| crystal | symmetry | case | theory | remark | result |
|---|---|---|---|---|---|
| Ta3W3Mo2 | Amm2 | Hf substituting for Ta (next to 2 Mo, 2 Ta and 4 W), 1 in 12 | DFT (PBEsol) | - | DOS within ~0.4 eV of EF 0.617 states/eV per atom |
| Ga4NP2As | No. 8 | C at the N position, 1 of 4 replaced | DFT (r2SCAN) | - | unit-cell parameter a 12.37 angstrom; cell length b 3.671 angstrom; c 6.540 angstrom; avg. dopant–NN distance (4 neighbors) 2.024 angstrom; relative change in volume per atom 0.164 % |
| AgAu4In | C2 | - | SevenNet-l3i5 (machine-learned potential) | - | Hill shear modulus 9.76 GPa; E_VRH 28.39 GPa; maximum phonon frequency at Γ (simulation cell) 122.2 cm⁻¹; energy of mixing ΔE_mix (reference states: Ag5In and Au5In, both in space group R32) -27.41 meV atom⁻¹; Hill-averaged Poisson ratio 0.454; longitudinal wave speed cL in a polycrystal 2.790 km/s |
| ordered Ag2Zn0.5Cd0.5AlTe4 | No. 5 | - | r2SCAN+D4 | - | volume 30.7 Å³/atom |
| Ba5LaO6 | C2/m | neutral O vacancy (site 1 of 2), 36-atom cell, from the pure elements | r2SCAN+D3(BJ)-ATM | doubtful: it includes the strain energy of another functional's geometry | E_f 6.77 eV |
| ordered Hf0.5Ti1.5Cu (1 1 0) surface | No. 99 | 6.3 Å thick | hybrid DFT (HSE06) | - | DOS within ~0.2 eV of EF 0.938 states/eV per atom |
| PtLa2Ge3 | No. 25 | K at the La position (next to 8 Ge and 4 Pt), 1 of 8 replaced | SevenNet-0 (machine-learned potential) | - | substitution energy 2.18 eV |
| LuCa4B3O10 | No. 8 | Ge at the B position (site 2 of 2), 1 of 6 replaced | PET-OMat-S (machine-learned potential) | - | substitution energy 4.77 eV |
| In2Mg | No. 15 | - | SevenNet-l3i5 (machine-learned potential) | doubtful | Hill shear modulus 1.53 GPa; E_VRH 4.53 GPa; Hill-averaged Poisson ratio 0.478; longitudinal wave speed cL in a polycrystal 2.546 km/s; vt (polycrystal) 0.521 km/s; θD from elastic constants 60.74 K |
| AlBN2 | Pc | (010) surface, 16.9 Å film | hybrid DFT (HSE06) | - | calculated energy gap 4.04 eV |
| MoNiCu2 | P4mm | (110) surface, 5.5 Å film | r2SCAN+rVV10 | - | E_vac − EF 4.53 eV |
| LiNbO3-type TaLiO3 | - | Sb at the Li position, 1 of 14 replaced | DFT (r2SCAN) | - | unit-cell parameter a 5.212 angstrom; c 13.81 angstrom; avg. dopant–NN distance (6 neighbors) 2.243 angstrom; relative change in volume per atom 3.011 % |
| SnZn5Y6 | No. 12 | In at the Zn position (site 2 of 3), 1 of 10 replaced | DFT (r2SCAN) | - | substitution energy -0.47 eV |
| K4InBr5 | I4/m | (001) surface, 6.5 Å film | hybrid DFT (HSE06) | - | calculated energy gap 4.58 eV |
| In4AgMg5 (1 1 0) surface | No. 123 | 4.6 Å thick | PET-OMat-S (machine-learned potential) | - | surface energy 0.55 J m-2 |
| Sn4CuNi | No. 123 | In at the Sn position, 1 of 16 replaced | r2SCAN+SOC | doubtful: it includes the strain energy of another functional's geometry | substitution energy -0.34 eV |